* AlMg4NaP4 (C2/m): r2SCAN density 2.23 g/cm³, energy above competing phases 26 meV/atom, cohesive energy 3.27 eV/atom
* Sr3Pt (I4/mcm): PBE theoretical band gap 0.00 eV
* Ni2Si6Tb (Cmcm): r2SCAN volume 15.3 Å³/atom
* TaAs2S2 (P3m1): r2SCAN+D3 energy of formation -0.70 eV/atom